DFT results

Ag2MnSiO4 [Pmn21] / DFT-r2SCAN / net spin moment: 0.62 Bohr magnetons per atom
rhombohedral vanadium trioxide, +1.5% isotropic strain within the (0001) plane / DFT-PBE / net spin moment: 0.44 Bohr magnetons per atom
intermetallic CoCuAl2 [P4/mmm], P = 2.5 GPa / PW91 / net spin moment: 0.10 Bohr magnetons per atom
CuMnAs (copper manganese arsenide) [Pmm2], +1% isotropic strain within the (001) plane / DFT-PBE / net spin moment: 0.96 Bohr magnetons per atom
Rb2VO3 (rubidium vanadium oxide) [Cmce] / DFT-r2SCAN / net spin moment: 0.00 Bohr magnetons per atom
Li5MnO4 (lithium manganese oxide) [Aea2] / DFT-r2SCAN / net spin moment: 0.40 Bohr magnetons per atom
TiVO3 (titanium vanadium oxide) [R3c], +1% isotropic strain within the (10-10) plane / DFT-PBE / net spin moment: 0.00 Bohr magnetons per atom
RuCoSi2 [P21] / rev-vdW-DF2 / net spin moment: 0.16 Bohr magnetons per atom